1. monoclinic SnPt$_3$S$_8$ in C2/m: r2SCAN+D3(BJ) electron effective mass 0.44 m₀
2. Mg2Cd2ZnTe5 in I-4m2: DFT (r2SCAN) electron effective mass 0.14 m₀
3. tetragonal In$_2$GaAsSb$_2$ in P$\bar{4}$m2: HISS electron effective mass 0.04 m₀
4. Hf2Sn3S4Se6 in P3m1: BEEF-vdW electron effective mass 0.54 m₀
5. monoclinic Cd$_3$In$_3$P$_3$SeS$_2$ in Cm: r2SCAN+D3(BJ)-ATM electron effective mass 0.10 m₀
6. rhombohedral BeZn$_4$S$_4$Te in R3m: DFT (r2SCAN) electron effective mass 0.21 m₀
7. trigonal Mg$_3$Hg$_2$ZnS$_6$ in P3m1: HISS+SOC electron effective mass 0.24 m₀
8. tetragonal ScAgF$_4$ in P4/mmm: rev-vdW-DF2 electron effective mass 0.62 m₀
9. Mg4HgZnO6 in C2/m: DFT (r2SCAN) electron effective mass 0.33 m₀
10. tetragonal AsVO$_4$ in I4$_1$/amd: hybrid DFT (HSE06) electron effective mass 0.80 m₀
11. trigonal SrPtWO$_6$ in P312: DFT (r2SCAN) (remark: doubtful) electron effective mass 2.53 m₀
12. tetragonal RbN$_3$ in P4/mmm: DFT-PBEsol electron effective mass 0.62 m₀
13. orthorhombic AgGaSTe in I2$_1$2$_1$2$_1$: HISS electron effective mass 0.17 m₀
14. orthorhombic NaO$_2$Cl in Cmcm: DFT-PBEsol electron effective mass 0.98 m₀
15. rhombohedral Cd$_2$HgBe$_2$Te$_5$ in R3m: DFT-PBEsol electron effective mass 0.09 m₀
16. monoclinic PbSbO$_2$F in P2$_1$/m: rVV10 (remark: doubtful) electron effective mass 0.88 m₀
17. tetragonal LiAgGa$_2$Te$_4$ in I$\bar{4}$: DFT-PBEsol electron effective mass 0.12 m₀
18. CaHgI2 in #166: AM05 electron effective mass 0.94 m₀
19. KGa2F7 in Cmmm: DFT (r2SCAN) electron effective mass 0.48 m₀
20. Cu4Zn2Si2SeS7 in Pm: r2SCAN+rVV10+SOC electron effective mass 0.24 m₀
21. Zn2HfO4 in C2/m: PBEsol+U electron effective mass 0.34 m₀
22. Ag4Br3I in I-42m: DFT (r2SCAN) electron effective mass 0.23 m₀
23. RbCsAg3AuP2 in Cm: DFT-PBEsol electron effective mass 0.19 m₀
24. rhombohedral Hf$_3$Si$_4$C$_7$ in R3m: hybrid DFT (HSE06) electron effective mass 0.66 m₀
25. Be2Cd3STe4 in Imm2: DFT (r2SCAN) electron effective mass 0.16 m₀
26. TiSi3C4 in P-4m2: GFN1-xTB (tight binding) (remark: doubtful) electron effective mass 4.82 m₀
27. monoclinic BaAgAuSiSe$_4$ in C2: DFT (r2SCAN) electron effective mass 0.25 m₀
28. CdZn3O4 in P-4m2: DFT (r2SCAN) electron effective mass 0.13 m₀
29. tetragonal Rb$_5$CuO$_2$Te in P4/mmm: DFT (r2SCAN) electron effective mass 0.62 m₀
30. monoclinic HfSn$_5$Se$_{12}$ in C2: DFT (r2SCAN) electron effective mass 0.44 m₀
31. monoclinic TlNbO$_4$ in P2/c: DFT-PBEsol electron effective mass 0.88 m₀
32. Ga4PAs2Sb in Pmm2: MS1 electron effective mass 0.04 m₀